## free-standing (001) slab of polar orthorhombic (Pca21) HfO2 with 8 cation layers, polar axis along c, 2 H2O adsorbed on each surface and 1 H⁺ transferred from the positive to the negative surface per 26 Å² cell
r2SCAN+rVV10 results
remark: the same calculation in HSE06 missed its lab check; sensitive to the arrangement of H; the k-mesh can miss a band edge
ionisation energy from the bulk band edge (polarisation's positive face): 6.16 eV
bulk-referenced IP on the negative side of the polarization: 5.24 eV

## cubic Cu (No. 225), Fe_{Cu} center
DFT-PBEsol results
local moment of the impurity atom: 2.5 μ_B
defect-induced magnetic moment change ΔM: 2.7 μ_B

## amorphous InZnO_x (In/Zn = 1/5), In atom (bonded to 5 O and 1 H; to 5 O without the defect; 1.90 Å from the defect) at an O vacancy holding two H (charge 0; as two H on metals; the missing O was bonded to 3 In; nearest metals In at 2.0 Å, In at 2.3 Å, In at 2.8 Å, Zn at 3.5 Å and Zn at 3.6 Å)
HSE06 on r2SCAN geometries results
remark: such values missed their lab check, which had only other elements; a learned potential made the glass
quadrupole coupling constant C_Q of ¹¹⁵In: 126 MHz

## amorphous In-Ga-Zn oxide (In:Ga:Zn = 3:1:1), O atom (bonded to 3 In and 1 Ga; 2.84 Å from the defect) at interstitial H (charge -1; as a hydroxyl; nearest metals Zn at 2.3 Å, Zn at 2.5 Å, In at 2.5 Å, In at 2.8 Å and Ga at 3.0 Å)
DFT-r2SCAN results
remark: such values missed their lab check; a learned potential made the glass; metals trap two of the electrons, and in HSE06 such forms are almost never as stable as charge +1; includes a lasting rearrangement of the glass
nuclear quadrupole coupling constant C_Q of ¹⁷O: -2.45 MHz
quadrupole asymmetry parameter η: 0.71

## Al(N(CH3)2)(acac) adsorbed on Al-terminated RuAl(100), acac: acetylacetonate
rev-vdW-DF2 results
nearest-neighbor distance from adsorbate Al to surface Al: 2.50 angstrom
minimum bond length from adsorbed-species aluminum to surface ruthenium: 2.56 angstrom
minimum bond length from adsorbed-species carbon to surface aluminum: 2.22 angstrom
minimum bond length from adsorbed-species oxygen to surface aluminum: 1.88 angstrom
minimum bond length from adsorbed-species nitrogen to surface aluminum: 2.14 angstrom
longest C–C bond in the adsorbed species: 1.52 angstrom

## the reaction SiFCH3* → CH3* + SiF* on W(110)
harmonic transition-state theory on rev-vdW-DF2 results
remark: this method missed its lab check on barriers
log10 of the forward rate coefficient in s⁻¹ at 200 °C: 9.2
log10 of the forward rate coefficient in s⁻¹ at 300 °C: 9.8
log10 of the forward rate coefficient in s⁻¹ at 400 °C: 10.2
log10 kb (s⁻¹ per site, unit coverages) at 300 °C: 2.9

## gas-phase reaction Al(allyl)Me2 → AlMe2 + allyl
r2SCAN-D4//PBE0-D3(BJ) results
remark: not checked against measurements
bond dissociation enthalpy at 298 K: 265.5 kJ mol⁻¹

## bare Ru(0001), reaction C4H9S* + H2 → BuSH + H* at a full inhibitor layer of butanethiol (bound by BuSH → C4H9S* + ½ H2; 5.7 per nm²), 1.57 nm² cell
rev-vdW-DF2//r2SCAN+rVV10 results
remark: r2SCAN+rVV10 missed its lab check on layers' densities and losses; a higher saddle may lie on the way; a lower path may exist; the saddle may be that of another motion
transition-state energy relative to the separated reactants: 0.72 eV
highest barrier measured from an on-path minimum: 1.28 eV

## the gas-phase oxygen transfer WO3 + CO → WO2 + CO2
r2SCAN-D4//ωB97X-D3(BJ) results
remark: the same calculation in ωB97M-V missed its lab check on activation energies; DFT didn't confirm the whole path
ΔHTS (298 K, singlet, step 1 of 2, vs. separated reactants): -87.2 kJ mol⁻¹

## Al/Al(111), single adatom at an A-type step with alternating Al and Ge edge atoms
RPBE results
remark: the adatom is metastable, as it's lower once it enters or rearranges the surface; the added element's arrangement is assumed
adatom energy at the step bottom relative to the terrace: -0.450 eV

## isolated neutral He–Y diatomic system, lowest electronic state found, classical scattering, repulsive part of the potential, vs. center-of-mass energy
scalar-relativistic ωB97M-V results
remark: not checked against measurements
elastic momentum-transfer cross section Qm at 100 eV: 1.68 Å²
elastic momentum-transfer cross section Qm at 300 eV: 0.815 Å²
elastic momentum-transfer cross section Qm at 1000 eV: 0.307 Å²
elastic momentum-transfer cross section Qm at 3000 eV: 0.105 Å²

## hexagonal MoTe2, Ge_{Te} center
DD-RSH-CAM results
distance between Ge and its nearest neighbor Mo in the 0 charge state: 2.52 angstrom
Ge displacement from the ideal lattice site, charge state 0: 0.65 angstrom

## 2×1 reconstruction of the Si0.5Ge0.5 (100) surface terminated with one hydrogen per dimerized atom, reaction Si-H* + SiMe3(NMe2) → Si-SiMe3* + HNMe2 (SiMe3(NMe2) = (dimethylamino)trimethylsilane), 1.22 nm² supercell, gas pressure 10 Pa
transition-state theory on optB88-vdW//r2SCAN+rVV10 results
remark: r2SCAN+rVV10 missed its lab check on sticking probabilities; one random arrangement of the alloy; with estimated vibrations
log10[k(250 °C)/s⁻¹] for the adsorbed precursor state reacting: -1.9

## vacant O site in amorphous In–Ga oxide (In:Ga = 1:5), EF at CBM, ½O2 as reference state, 180-atom structure no. 1
HSE06 (relaxed in HSE06) results
remark: a learned potential made the glass; not checked against measurements
formation energy E^f[X^q] of the lowest-energy site, q = +2: 2.94 eV
formation energy E^f[X^q] of the lowest-energy site, q = 0: 2.97 eV

## Al3Sc (Pm-3m), Nb migration by the vacancy mechanism, on Al's site, paired with a vacancy of Al
DFT-r2SCAN results
remark: not checked against measurements
impurity–vacancy binding energy (positive if attractive): 0.09 eV

## BH2* dissociation to BH* + H* at the (111) surface of nickel
r2SCAN+rVV10//rev-vdW-DF2 results
remark: not checked against measurements
reaction energy for separately adsorbed reactants and products: -0.12 eV

## dissociation of adsorbed SiHN(CH3)2 to adsorbed N(CH3)2 and SiH on Si-terminated TiSi(210) (lattice constants b < c < a)
harmonic transition-state theory on rev-vdW-DF2 results
remark: this method missed its lab check on barriers
log10 of the forward rate coefficient in s⁻¹ at 200 °C: 4.2
log10 of the forward rate coefficient in s⁻¹ at 300 °C: 5.9
log10 of the forward rate coefficient in s⁻¹ at 400 °C: 7.1
log10 kb (s⁻¹ per site, unit coverages) at 300 °C: 10.3

## gaseous Si(allyl)(OMe)3, name: (allyl)trimethoxysilane
ωB97X-D3(BJ) results
ZPE: 5.463 eV

## interstitial H near the interface of Al2O3 on As-terminated In0.5Ga0.5As(001), 0.3 Å into the amorphous Al2O3 from interface 2, the lower As-terminated (001) face of In0.5Ga0.5As against Al2O3, bonded to 1 O at charge +1, bonded to 2 Al at charge -1
DFT-r2SCAN results
remark: one site in one model; one charge is only metastable; includes a wider rearrangement of the stack; its depth differs with its charge; the same calculation in HSE06 missed its lab check
(+1/-1) charge transition level above the VBM of In0.5Ga0.5As: 0.29 eV

## Si2Cl6 bound to hydroxylated bixbyite-phase Y2O3(111), areal density of bridging OH 3.1/nm², molecular adsorption, coverage 0.52 nm⁻²
RPBE-D3//r2SCAN+rVV10 results
remark: not checked against measurements; partly dissociated, with a bond stretched by over 18%; at best metastable, as a reacted form is lower in r2SCAN+rVV10
adsorption energy (negative if bound): -2.17 eV

## isolated neutral Rb–Bi diatomic system, screened-to-unscreened ratio of the internuclear potential, for the lowest state found
scalar-relativistic r2SCAN results
remark: not checked against measurements; lacks spin-orbit coupling, which matters here
screening function at r = 3 Å: -4.41e-05

## isolated neutral Na–Ba diatomic system, best candidate found for the electronic ground state
scalar-relativistic r2SCAN results
HOMO eigenvalue at an interatomic distance of 1.8 Å: -2.78 eV
HOMO eigenvalue at an interatomic distance of 2 Å: -2.85 eV
HOMO eigenvalue at an interatomic distance of 2.2 Å: -2.85 eV
HOMO eigenvalue at an interatomic distance of 2.4 Å: -2.75 eV
HOMO eigenvalue at an interatomic distance of 2.6 Å: -2.60 eV
HOMO eigenvalue at an interatomic distance of 2.8 Å: -2.44 eV

## wurtzite AlN containing 33.3 at.% scandium relative to total cations, (0001) thin film, in-plane biaxial strain +1%, one Al32Sc16N48 quasirandom supercell, homogeneous ferroelectric switching along the path through the planar h-BN-like configuration
DFT-PBEsol results
remark: the same calculation in r2SCAN+rVV10 missed its lab check; real films switch at far lower fields
theoretical intrinsic coercivity from the steepest slope of the polarization-reversal path, forward: 14.5 MV/cm
intrinsic coercive field for backward switching, from the steepest slope of the energy path: 14.4 MV/cm

## monoclinic Ga1 In1 O4 Zn1 (No. 10), H_{i}–Zn_{Ga} pair, Ga and Zn ordered in rows, charge +1, spin 1/2, about C1 symmetry, nucleus: In with 6 O at 2.15 to 2.24 Å, 4.66 Å from the atom with the most spin
DFT-HSE06 results
remark: the isotropic part lacks core polarization
indium-115 isotropic HFC constant: -23.8 MHz
¹¹⁵In dipolar hyperfine coupling T (A∥ = A_iso + 2T): 0.48 MHz